We ran ωB97M-V/C-PCM//B3LYP-D4 on H$_2$PO$_4$⁻-promoted hydrolytic scission of the Si–N bond of the Si3N4 model cluster Si(NH$_2$)$_2$F-NHSiH$_3$ in water (3 extra explicit H2O, [etchant] = 1 M, associative pathway) (remark: this method missed its lab check) and found that its G(reactant complex) − G(separated reactants) at 25 °C is 17.1 kJ mol⁻¹, its free energy of the Si–O bond-forming transition state TS1 relative to the isolated reactants at 25 °C is 39.3 kJ mol⁻¹, its relative Gibbs energy of intermediate 1 (adduct, 25 °C, separated reactants = 0) is 25.8 kJ mol⁻¹, its ΔG of the second intermediate vs. separated reactants (adduct, 25 °C) is 24.7 kJ mol⁻¹, its Gibbs energy ΔG at 25 °C of the third intermediate (an adduct) referenced to infinitely separated reactants is -24.2 kJ mol⁻¹ and its ΔG(TS4) vs. separated reactants (H transfer, 25 °C) is -12.0 kJ mol⁻¹.
We ran ωB97M-V/C-PCM//B3LYP-D4 on aqueous Si–O bond cleavage by H2O, assisted by H$_3$PO$_4$, in the low-k organosilicate model cluster Si(OSiH$_3$)$_2$(CH$_3$)-OSiH$_3$ (3 extra explicit H2O, [etchant] = 1 M, associative pathway) (remark: this method missed its lab check) and found that its G(reactant complex) − G(separated reactants) at 25 °C is 32.6 kJ mol⁻¹, its G$_{rel}$ of the intermediate (adduct, 25 °C, separated reactants as reference) is 114.7 kJ mol⁻¹, its free energy at 25 °C of the transition state TS2 for Si–O cleavage with 2-fold H transfer relative to the reactants at infinite separation is 117.5 kJ mol⁻¹ and its ΔG(separated reactants → product complex) at 25 °C is 38.1 kJ mol⁻¹.
We ran ωB97M-V/SMD//B3LYP-D4 on aqueous Si-O bond breaking by two HF etchant molecules in the Si(OSiH$_3$)$_2$(CH$_3$)-OSiH$_3$ cluster model of low-k carbon-doped oxide (direct reaction with 1 M pre-associated etchant without forming an adduct, 3 extra explicit solvent waters) (remark: this method missed its lab check) and found that its G(reactant complex) − G(separated reactants) at 25 °C is 34.5 kJ mol⁻¹, its free energy of activation for Si–F bond formation with Si–O bond cleavage and 5 hydrogen transfers at 25 °C, measured from the isolated reactants is 75.3 kJ mol⁻¹ and its ΔG(separated reactants → product complex) at 25 °C is 29.8 kJ mol⁻¹.
When the Si–Si oxidation reaction between the HO$_2$⁻ anion and the Si(SiH$_3$)$_2$(OH)–SiH$_3$ molecular cluster model of silicon in water (no additional explicit water molecules, 1 M etchant, stepwise oxidation) is calculated with DLPNO-CCSD(T)/CBS//B3LYP-D4 plus ωB97M-V/SMD solvation (remark: this method missed its lab check; with so few waters the separated reactants lie too high, so the etchant seems too reactive), the G(reactant complex) − G(separated reactants) at 25 °C is -31.1 kJ mol⁻¹, the ΔG at 25 °C from the separated reactants to the first transition state (Si–O bond formation with hydrogen transfer) is 11.9 kJ mol⁻¹, the G$_{rel}$ of the intermediate (adduct, 25 °C, separated reactants as reference) is -27.1 kJ mol⁻¹, the relative Gibbs energy of TS2 at 25 °C (forming Si-O, breaking Si-Si and O-O, transferring H, separated reactants = 0) is -19.1 kJ mol⁻¹ and the ΔG(separated reactants → product complex) at 25 °C is -557.6 kJ mol⁻¹.
When Ge–Si bond cleavage in GeH$_2$(SiH$_3$)-SiH$_3$ (SiGe cluster model) by HF with HCl in aqueous solution (direct reaction with 1 M pre-associated etchant without forming an adduct, 3 extra explicit solvent waters) is calculated with ωB97M-V/SMD//B3LYP-D4 (remark: this method missed its lab check), the G(reactant complex) − G(separated reactants) at 25 °C is 30.3 kJ mol⁻¹, the free energy of activation for Ge–F bond formation with Ge–Si bond cleavage and 3 hydrogen transfers at 25 °C, measured from the isolated reactants is 172.9 kJ mol⁻¹ and the ΔG(separated reactants → product complex) at 25 °C is 14.4 kJ mol⁻¹.
We ran r²SCAN-D4/SMD//B3LYP-D4 on the aqueous cleavage of the Si-N bond of Si(NH2)2(OH)-NHSiH3 (a cluster model of silicon nitride) by H3PO4 (3 further explicit waters, etchant at 1 mol/L, associative path) (remark: this method missed its lab check) and found that its G(reactant complex) − G(separated reactants) at 25 °C is -22.6 kJ mol⁻¹, its first transition-state Gibbs energy referenced to infinitely separated reactants (silicon–oxygen bond formation and 3 hydrogen transfers, 25 °C) is -8.3 kJ mol⁻¹, its relative Gibbs energy of intermediate 1 (adduct, 25 °C, separated reactants = 0) is -48.0 kJ mol⁻¹, its relative free energy of the second transition structure (H transfer) at 25 °C, with the sum of the isolated reactants set to zero is -18.8 kJ mol⁻¹, its ΔG of the second intermediate vs. separated reactants (adduct, 25 °C) is -48.3 kJ mol⁻¹ and its relative Gibbs energy of TS3 (Si-N scission, 25 °C, separated reactants = 0) is -34.0 kJ mol⁻¹.
We ran ωB97M-V/SMD//B3LYP-D4 on the aqueous reaction Si(OH)$_3$-N(SiH$_3$)$_2$ + H$_2$F$_3$⁻ (Si–N scission, SiN_x cluster model) (3 extra explicit H2O, [etchant] = 1 M, associative pathway) (remark: this method missed its lab check) and found that its G(reactant complex) − G(separated reactants) at 25 °C is 8.8 kJ mol⁻¹, its free energy of the Si–F bond-forming transition state TS1 relative to the isolated reactants at 25 °C is 46.9 kJ mol⁻¹, its relative Gibbs energy of intermediate 1 (adduct, 25 °C, separated reactants = 0) is 38.0 kJ mol⁻¹, its relative free energy of the second transition structure (H transfer) at 25 °C, with the sum of the isolated reactants set to zero is 50.2 kJ mol⁻¹, its ΔG of the second intermediate vs. separated reactants (adduct, 25 °C) is 10.7 kJ mol⁻¹ and its relative Gibbs energy of TS3 (Si-N scission, 25 °C, separated reactants = 0) is 11.6 kJ mol⁻¹.
We ran ωB97M-V/C-PCM//B3LYP-D4 on the aqueous oxidation of the Ge-Si bond of Ge(OSiH3)3-SiH3 (a cluster model of SiGe under its native oxide) by HO2⁻ (3 further explicit waters, etchant at 1 mol/L, multistep oxidation) (remark: this method missed its lab check) and found that its G(reactant complex) − G(separated reactants) at 25 °C is 18.6 kJ mol⁻¹, its relative Gibbs energy of intermediate 1 (adduct, 25 °C, separated reactants = 0) is -20.5 kJ mol⁻¹, its Gibbs energy of the second transition state relative to the separated reactants (Si-O forms and Ge-O breaks, 25 °C) is 9.2 kJ/mol, its Gibbs energy of the second intermediate relative to the separated reactants (with the bond whole, 25 °C) is -8.7 kJ/mol, its Gibbs energy of the third intermediate relative to the separated reactants (with the bond broken and nothing in its place, 25 °C) is -87.8 kJ/mol and its Gibbs energy of the fourth transition state relative to the separated reactants (Ge-O forms and O-O breaks, 25 °C) is -33.7 kJ/mol.
We ran PBE0-D3(BJ)/SMD//B3LYP-D4 on H$_3$O⁺-mediated Ga–As bond hydrolysis in GaCl$_2$(H$_2$O)–AsH$_2$ (GaAs cluster model) in aqueous solution (explicit solvation by 3 extra waters, 1 molar etchant, hydrolytic mechanism) (remark: this method missed its lab check; includes the metal's uptake of water; the metal may hold too few waters) and found that its G(reactant complex) − G(separated reactants) at 25 °C is 20.2 kJ mol⁻¹, its free energy ΔG at 25 °C of the first activated complex, for transfer of H, taking the separated reactants as zero is 50.5 kJ mol⁻¹, its G(intermediate) − G(separated reactants) at 25 °C (bond intact, no new metal-bound group other than water) is 25.4 kJ mol⁻¹ and its ΔG(separated reactants → product complex) at 25 °C is 20.3 kJ mol⁻¹.
When the aqueous cleavage of the Si-Si bond of SiH2(SiH3)-SiH3 (a cluster model of silicon) by NH2O⁻ (3 further explicit waters, etchant at 1 mol/L, associative path) is calculated with ωB97M-V/SMD//B3LYP-D4 (remark: this method missed its lab check), the G(reactant complex) − G(separated reactants) at 25 °C is 20.6 kJ mol⁻¹, the free energy of the Si–O bond-forming transition state TS1 relative to the isolated reactants at 25 °C is 23.0 kJ mol⁻¹, the relative Gibbs energy of intermediate 1 (adduct, 25 °C, separated reactants = 0) is 7.2 kJ mol⁻¹, the ΔG‡ of TS2 (Si–Si scission, 25 °C) measured from the separated reactants is 37.1 kJ mol⁻¹, the free energy of intermediate 2, with the bond cleaved and a new group on the centre, relative to the isolated reactants at 25 °C is 35.9 kJ mol⁻¹ and the G(TS3, H transfer) − G(isolated reactants) at 25 °C is 62.6 kJ mol⁻¹.
We ran ωB97M-V/SMD//B3LYP-D4 on the aqueous SiF$_3$-OGe(OH)$_3$ + HF reaction (Si–O cleavage, SiGe oxide cluster model) (3 extra explicit H2O, [etchant] = 1 M, associative pathway) (remark: this method missed its lab check) and found that its G(reactant complex) − G(separated reactants) at 25 °C is 16.4 kJ mol⁻¹, its free energy of the Si–F bond-forming transition state TS1 relative to the isolated reactants at 25 °C is 32.6 kJ mol⁻¹, its relative Gibbs energy of intermediate 1 (adduct, 25 °C, separated reactants = 0) is -7.8 kJ mol⁻¹, its Gibbs free energy of TS2 (Si–O bond formation with H transfer) relative to the separated reactants at 25 °C is 12.9 kJ mol⁻¹, its ΔG of the second intermediate vs. separated reactants (adduct, 25 °C) is -2.9 kJ mol⁻¹ and its G(TS3, H transfer) − G(isolated reactants) at 25 °C is -2.0 kJ mol⁻¹.
We ran r²SCAN-D4/SMD//B3LYP-D4 on the OH⁻-induced cleavage in water of the Si-Cl bond of Si(OSiH$_3$)(OH)$_2$-Cl (a model cluster for SiO$_2$ containing Cl residues) (explicit solvation by 3 extra waters, 1 molar etchant, direct channel, not via an adduct) (remark: this method missed its lab check) and found that its G(reactant complex) − G(separated reactants) at 25 °C is -35.2 kJ mol⁻¹, its free-energy barrier from the separated reactants for Si–O bond formation and Si–Cl bond cleavage at 25 °C is 14.3 kJ mol⁻¹ and its ΔG(separated reactants → product complex) at 25 °C is -120.4 kJ mol⁻¹.
When the aqueous cleavage of the Hf-O bond of Hf(OH)3-OAl(OH)2(H2O) (a cluster model of doped or mixed HfO2) by OH⁻ (explicit solvation by 3 extra waters, 1 molar etchant, hydrolytic mechanism) is calculated with ωB97M-V/C-PCM//B3LYP-D4 (remark: this method missed its lab check; includes the metal's uptake of water; the metal may hold too few waters; forms with a further bridge, which can be much lower, were left out), the G(reactant complex) − G(separated reactants) at 25 °C is -147.0 kJ mol⁻¹, the free energy change from the separate reactants to the Hf-O bond-breaking transition state at 25 °C is -95.3 kJ mol⁻¹ and the ΔG(separated reactants → product complex) at 25 °C is -147.4 kJ mol⁻¹.
We ran PBE0-D3(BJ)/SMD//B3LYP-D4 on the aqueous cleavage of the Ga-O bond of Ga(OH)F(H2O)-OGa(OH)2(H2O) (a cluster model of Ga2O3) by HCl (3 further explicit waters, etchant at 1 mol/L, its parts already together, a path on which the metal first binds the new group) (remark: this method missed its lab check; includes the metal's uptake of water; the metal may hold too few waters; forms with a further bridge, which can be much lower, were left out) and found that its G(reactant complex) − G(separated reactants) at 25 °C is -37.5 kJ mol⁻¹, its free energy of the Ga–Cl bond-forming transition state TS1 relative to the isolated reactants at 25 °C is -16.3 kJ mol⁻¹, its ΔG(INT) relative to isolated reactants (bond unbroken, new metal-bound group other than H₂O, T = 25 °C) is -54.0 kJ mol⁻¹, its Gibbs energy at 25 °C of the second transition state, where the gallium–oxygen bond breaks, referenced to infinitely separated reactants is -10.3 kJ mol⁻¹ and its ΔG(separated reactants → product complex) at 25 °C is -40.7 kJ mol⁻¹.
When Si-N bond breaking by H2O (H$_3$PO$_4$-assisted, aqueous, Si3N4 cluster model Si(NH$_2$)$_3$-NHSi(NH$_2$)$_3$) (3 extra explicit H2O, [etchant] = 1 M, associative pathway) is calculated with LC-ωPBE-D3(BJ)/SMD//B3LYP-D4 (remark: this method missed its lab check), the G(reactant complex) − G(separated reactants) at 25 °C is -46.8 kJ mol⁻¹, the free energy of the Si–O bond-forming transition state TS1 relative to the isolated reactants at 25 °C is -15.2 kJ mol⁻¹, the relative Gibbs energy of intermediate 1 (adduct, 25 °C, separated reactants = 0) is -37.2 kJ mol⁻¹, the ΔG of the second intermediate vs. separated reactants (adduct, 25 °C) is -45.4 kJ mol⁻¹, the G(TS3, H transfer) − G(isolated reactants) at 25 °C is -41.3 kJ mol⁻¹ and the Gibbs energy ΔG at 25 °C of the third intermediate (an adduct) referenced to infinitely separated reactants is -67.8 kJ mol⁻¹.
When the Si–Si bond-breaking reaction of OH⁻ with SiH$_3$-SiH$_3$, a cluster model for silicon, in water (3 extra explicit H2O, [etchant] = 1 M, associative pathway) is calculated with DLPNO-CCSD(T)/CBS//B3LYP-D4 plus ωB97M-V/SMD solvation (remark: this method missed its lab check), the G(reactant complex) − G(separated reactants) at 25 °C is 29.7 kJ mol⁻¹, the free energy of the Si–O bond-forming transition state TS1 relative to the isolated reactants at 25 °C is 56.0 kJ mol⁻¹, the relative Gibbs energy of intermediate 1 (adduct, 25 °C, separated reactants = 0) is 41.1 kJ mol⁻¹, the ΔG‡ of TS2 (Si–Si scission, 25 °C) measured from the separated reactants is 45.4 kJ mol⁻¹, the free energy of intermediate 2, with the bond cleaved and a new group on the centre, relative to the isolated reactants at 25 °C is 26.9 kJ mol⁻¹ and the G(TS3, H transfer) − G(isolated reactants) at 25 °C is 31.2 kJ mol⁻¹.
When the Si-O bond-breaking step in wet etching of Ga silicate by aqueous HF plus H$_3$O⁺ (cluster model Si(OH)$_3$-OGa(OH)$_2$(H$_2$O)) (reactants plus 3 explicit H2O, preformed etchant complex conc. 1 M, associative mechanism) is calculated with r²SCAN-D4/SMD//B3LYP-D4 (remark: this method missed its lab check; includes the metal's uptake of water; the metal may hold too few waters; forms with a further bridge, which can be much lower, were left out), the G(reactant complex) − G(separated reactants) at 25 °C is -27.9 kJ mol⁻¹, the ΔG at 25 °C from the separated reactants to the first transition state (Si–F bond formation with hydrogen transfer) is 23.8 kJ mol⁻¹, the relative Gibbs energy of intermediate 1 (adduct, 25 °C, separated reactants = 0) is 12.9 kJ mol⁻¹, the ΔG(separated reactants → TS2) at 25 °C with 2 H transfers in TS2 is 7.8 kJ mol⁻¹, the ΔG of the second intermediate vs. separated reactants (adduct, 25 °C) is -4.0 kJ mol⁻¹ and the ΔG‡ of TS3 (step with 2 H transfers) with respect to the separated reactants at 25 °C is 7.5 kJ mol⁻¹.
We ran ωB97M-V/C-PCM//B3LYP-D4 on Si-Si bond oxidation by H$_2$O$_2$ in water (silicon cluster model SiHF$_2$-SiH$_3$) (3 additional explicit water molecules, 1 M etchant, stepwise oxidation) (remark: this method missed its lab check) and found that its G(reactant complex) − G(separated reactants) at 25 °C is 24.7 kJ mol⁻¹, its ΔG at 25 °C from the separated reactants to the first transition state (Si–O bond formation with hydrogen transfer) is 39.6 kJ mol⁻¹, its G$_{rel}$ of the intermediate (adduct, 25 °C, separated reactants as reference) is 41.0 kJ mol⁻¹, its relative Gibbs energy of TS2 at 25 °C (forming Si-O, breaking Si-Si and O-O, transferring H, separated reactants = 0) is 70.4 kJ mol⁻¹ and its ΔG(separated reactants → product complex) at 25 °C is -511.2 kJ mol⁻¹.
When HF$_2$⁻-induced splitting of GeH$_2$(SiH$_3$)-SiH$_3$ (SiGe model cluster) at its Ge–Si bond under aqueous conditions (explicit solvation by 3 extra waters, 1 molar etchant, direct channel, not via an adduct) is calculated with r²SCAN-D4/SMD//B3LYP-D4 (remark: this method missed its lab check), the G(reactant complex) − G(separated reactants) at 25 °C is 27.5 kJ mol⁻¹, the ΔG‡ relative to separated reactants (Ge-F forming, Ge-Si breaking, H transfer, 25 °C) is 157.7 kJ mol⁻¹ and the ΔG(separated reactants → product complex) at 25 °C is 31.9 kJ mol⁻¹.
We ran ωB97M-V/SMD//B3LYP-D4 on rupture of the W–O linkage of WO$_2$(OH)-OWO$_2$OH (a molecular model of WO$_3$) in water on attack by HO$_2$⁻ (whose O–O linkage stays intact) (with 3 extra explicit water molecules and 1 M etchant, route where the new group first attaches to the metal) (remark: this method missed its lab check; includes the metal's uptake of water; the metal may hold too few waters; forms with a further bridge, which can be much lower, were left out) and found that its G(reactant complex) − G(separated reactants) at 25 °C is -82.9 kJ mol⁻¹, its Gibbs free energy of the first intermediate (bond intact, new non-water ligand on the metal) relative to the separated reactants at 25 °C is -84.0 kJ mol⁻¹, its ΔG of the second intermediate vs. separated reactants (bond intact, new ligand other than H2O on the metal, 25 °C) is -78.0 kJ mol⁻¹ and its ΔG(separated reactants → product complex) at 25 °C is -57.2 kJ mol⁻¹.
When the splitting of the silicon–hydrogen bond of Si(SiH$_3$)(SnH$_3$)(OH)–H (a cluster mimicking SiGeSn) by the HF$_2$⁻ anion in water (explicit solvation by 3 extra waters, 1 molar etchant, direct channel, not via an adduct) is calculated with r²SCAN-D4/SMD//B3LYP-D4 (remark: this method missed its lab check), the G(reactant complex) − G(separated reactants) at 25 °C is 14.4 kJ mol⁻¹, the free energy change at 25 °C from the separate reactants to the transition state for Si-F bond making, Si-H bond breaking and 3 H transfers is 103.3 kJ mol⁻¹ and the ΔG(separated reactants → product complex) at 25 °C is -66.6 kJ mol⁻¹.
When NH$_3$-assisted hydrolysis of the Si–O bond in the SiO$_2$ cluster model Si(OH)$_2$F-OSiH$_3$ in aqueous solution (3 extra explicit H2O, [etchant] = 1 M, associative pathway) is calculated with ωB97M-V/SMD//B3LYP-D4 (remark: this method missed its lab check), the G(reactant complex) − G(separated reactants) at 25 °C is 11.0 kJ mol⁻¹, the ΔG at 25 °C from the separated reactants to the first transition state (Si–O bond formation with hydrogen transfer) is 38.9 kJ mol⁻¹, the G$_{rel}$ of the intermediate (adduct, 25 °C, separated reactants as reference) is 6.4 kJ mol⁻¹, the Gibbs energy at 25 °C of the second transition state, where the silicon–oxygen bond breaks, referenced to infinitely separated reactants is 45.1 kJ mol⁻¹ and the ΔG(separated reactants → product complex) at 25 °C is 18.8 kJ mol⁻¹.
When HF$_2$⁻-induced splitting of GeCl$_3$-OGeH$_3$ (GeO$_2$ model cluster) at its Ge–O bond under aqueous conditions (3 extra explicit H2O, [etchant] = 1 M, associative pathway) is calculated with r²SCAN-D4/SMD//B3LYP-D4 (remark: this method missed its lab check), the G(reactant complex) − G(separated reactants) at 25 °C is 29.6 kJ mol⁻¹, the relative Gibbs energy of intermediate 1 (adduct, 25 °C, separated reactants = 0) is -3.4 kJ mol⁻¹, the Gibbs free energy of TS2 (Ge–O bond formation with H transfer) relative to the separated reactants at 25 °C is 11.3 kJ mol⁻¹, the ΔG of the second intermediate vs. separated reactants (adduct, 25 °C) is -13.0 kJ mol⁻¹, the ΔG‡ of TS3 (step with 2 H transfers) with respect to the separated reactants at 25 °C is -11.5 kJ mol⁻¹ and the Gibbs energy ΔG at 25 °C of the third intermediate (an adduct) referenced to infinitely separated reactants is -11.7 kJ mol⁻¹.
When Y-O bond breaking by H2O in the water-solvated Y(OH)F(H$_2$O)-OY(OH)$_2$(H$_2$O) cluster model of Y$_2$O$_3$ (+3 explicit H2O, pure H2O, hydrolysis) is calculated with PBE0-D3(BJ)/SMD//B3LYP-D4 (remark: this method missed its lab check; includes the metal's uptake of water; the metal may hold too few waters; forms with a further bridge, which can be much lower, were left out), the G(reactant complex) − G(separated reactants) at 25 °C is -61.7 kJ mol⁻¹, the free energy change from the separate reactants to the Y-O bond-breaking transition state at 25 °C is -25.6 kJ mol⁻¹ and the ΔG(separated reactants → product complex) at 25 °C is -43.7 kJ mol⁻¹.
We ran ωB97M-V/C-PCM//B3LYP-D4 on the aqueous cleavage of the Si-N bond of Si(NH2)F2-N(SiH3)2 (a cluster model of silicon nitride) by water (helped by H3PO4) (3 further explicit waters, etchant at 1 mol/L, associative path) (remark: this method missed its lab check) and found that its G(reactant complex) − G(separated reactants) at 25 °C is 54.9 kJ mol⁻¹, its relative Gibbs energy of intermediate 1 (adduct, 25 °C, separated reactants = 0) is 12.7 kJ mol⁻¹, its ΔG of the second intermediate vs. separated reactants (adduct, 25 °C) is -10.4 kJ mol⁻¹, its Gibbs energy ΔG of transition state 3 (silicon–oxygen bond formation) at 25 °C with respect to the reactants at infinite separation is 9.6 kJ mol⁻¹, its Gibbs energy ΔG at 25 °C of the third intermediate (an adduct) referenced to infinitely separated reactants is -17.9 kJ mol⁻¹ and its Gibbs energy ΔG of the fourth TS (silicon–oxygen bond cleavage and hydrogen transfer) relative to the separate reactants at 25 °C is -0.6 kJ mol⁻¹.
We ran DLPNO-CCSD(T)/CBS//B3LYP-D4 plus ωB97M-V/SMD solvation on HF attack on a Si(OH)$_2$F-OSi(OH)$_3$ cluster representing SiO$_2$ with Si–O bond rupture in aqueous medium (3 extra explicit H2O, [etchant] = 1 M, associative pathway) (remark: this method missed its lab check) and found that its G(reactant complex) − G(separated reactants) at 25 °C is 18.4 kJ mol⁻¹, its free energy of the Si–F bond-forming transition state TS1 relative to the isolated reactants at 25 °C is 47.8 kJ mol⁻¹, its relative Gibbs energy of intermediate 1 (adduct, 25 °C, separated reactants = 0) is 25.3 kJ mol⁻¹, its relative free energy of the second transition structure (H transfer) at 25 °C, with the sum of the isolated reactants set to zero is 43.1 kJ mol⁻¹, its ΔG of the second intermediate vs. separated reactants (adduct, 25 °C) is 39.0 kJ mol⁻¹ and its relative Gibbs energy of TS3 (Si-O scission, 25 °C, separated reactants = 0) is 40.6 kJ mol⁻¹.
When the aqueous cleavage of the Si-N bond of SiF3-NHSiH3 (a cluster model of silicon nitride) by NH2OH (by its O) (3 extra explicit H2O, [etchant] = 1 M, associative pathway) is calculated with LC-ωPBE-D3(BJ)/SMD//B3LYP-D4 (remark: this method missed its lab check), the G(reactant complex) − G(separated reactants) at 25 °C is 27.0 kJ mol⁻¹, the relative Gibbs energy of intermediate 1 (adduct, 25 °C, separated reactants = 0) is 17.7 kJ mol⁻¹, the relative free energy of the second transition structure (H transfer) at 25 °C, with the sum of the isolated reactants set to zero is 22.7 kJ mol⁻¹, the ΔG of the second intermediate vs. separated reactants (adduct, 25 °C) is -21.3 kJ mol⁻¹, the Gibbs energy ΔG of transition state 3 (silicon–oxygen bond formation) at 25 °C with respect to the reactants at infinite separation is 18.2 kJ mol⁻¹ and the Gibbs energy ΔG at 25 °C of the third intermediate (an adduct) referenced to infinitely separated reactants is 4.2 kJ mol⁻¹.
We ran ωB97M-V/C-PCM//B3LYP-D4 on the aqueous cleavage of the Si-N bond of Si(NH2)3-N(SiH3)2 (a cluster model of silicon nitride) by water (helped by NH3) (3 further explicit waters, etchant at 1 mol/L, associative path) (remark: this method missed its lab check) and found that its G(reactant complex) − G(separated reactants) at 25 °C is 34.1 kJ mol⁻¹, its ΔG at 25 °C from the separated reactants to the first transition state (Si–O bond formation with hydrogen transfer) is 82.7 kJ mol⁻¹, its relative Gibbs energy of intermediate 1 (adduct, 25 °C, separated reactants = 0) is 77.0 kJ mol⁻¹, its relative free energy of the second transition structure (H transfer) at 25 °C, with the sum of the isolated reactants set to zero is 86.9 kJ mol⁻¹, its ΔG of the second intermediate vs. separated reactants (adduct, 25 °C) is 21.6 kJ mol⁻¹ and its Gibbs energy ΔG at 25 °C of the third intermediate (an adduct) referenced to infinitely separated reactants is 57.8 kJ mol⁻¹.
When OH⁻ attack in aqueous solution that breaks the Si–Si bond of SiF$_2$-Si on a (100)-type edge of a ten-atom silicon cage passivated with hydrogen (3 extra explicit H2O, [etchant] = 1 M, associative pathway) is calculated with ωB97M-V/SMD//B3LYP-D4 (remark: this method missed its lab check), the G(reactant complex) − G(separated reactants) at 25 °C is 33.9 kJ mol⁻¹, the relative Gibbs energy of intermediate 1 (adduct, 25 °C, separated reactants = 0) is -55.5 kJ mol⁻¹, the free energy of intermediate 2, with the bond cleaved and a new group on the centre, relative to the isolated reactants at 25 °C is -46.8 kJ mol⁻¹, the G(TS3, H transfer) − G(isolated reactants) at 25 °C is -34.0 kJ mol⁻¹ and the ΔG(separated reactants → product complex) at 25 °C is -156.2 kJ mol⁻¹.
We ran ωB97M-V/C-PCM//B3LYP-D4 on the oxidation of the Ge–Ge bond in the germanium cluster model Ge(GeH$_3$)$_2$(OH)–GeH$_3$ by peracetic acid in aqueous solution (extra explicit H2O: 3, etchant: 1 mol/L, mechanism: one-step oxidation) (remark: this method missed its lab check) and found that its G(reactant complex) − G(separated reactants) at 25 °C is 27.3 kJ mol⁻¹ and its ΔG(separated reactants → product complex) at 25 °C is -352.1 kJ mol⁻¹.
We ran LC-ωPBE-D3(BJ)/SMD//B3LYP-D4 on Nb–N bond scission by H3PO4(aq) in the NbO(OH)2-NHNbO(OH)2 cluster model of an oxidized Nb nitride surface (pathway with the entering group first bound to the metal, at 1 M etchant with 3 more explicit waters) (remark: this method missed its lab check; includes the metal's uptake of water; the metal may hold too few waters; forms with a further bridge, which can be much lower, were left out) and found that its G(reactant complex) − G(separated reactants) at 25 °C is -44.2 kJ mol⁻¹, its free energy of the Nb–O bond-forming transition state TS1 relative to the isolated reactants at 25 °C is -28.1 kJ mol⁻¹, its Gibbs free energy of the first intermediate (bond intact, new non-water ligand on the metal) relative to the separated reactants at 25 °C is -46.3 kJ mol⁻¹, its relative free energy of the second transition structure (H transfer) at 25 °C, with the sum of the isolated reactants set to zero is -48.0 kJ mol⁻¹, its ΔG of the second intermediate vs. separated reactants (bond intact, new ligand other than H2O on the metal, 25 °C) is -96.5 kJ mol⁻¹ and its Gibbs energy ΔG of transition state 3 (niobium–oxygen bond formation) at 25 °C with respect to the reactants at infinite separation is -75.0 kJ mol⁻¹.
When the aqueous cleavage of the B-O bond of [B(OH)F2-OSiH3]⁻ (a cluster model of borosilicate glass) by F⁻ (3 further explicit waters, etchant at 1 mol/L, dissociative path) is calculated with r²SCAN-D4/SMD//B3LYP-D4 (remark: this method missed its lab check; continuum solvation is poor at so high a charge), the G(reactant complex) − G(separated reactants) at 25 °C is 30.7 kJ mol⁻¹, the free-energy change at 25 °C from the separated reactants to the intermediate with the bond broken and the site left vacant is 111.9 kJ mol⁻¹ and the ΔG(separated reactants → product complex) at 25 °C is 32.9 kJ mol⁻¹.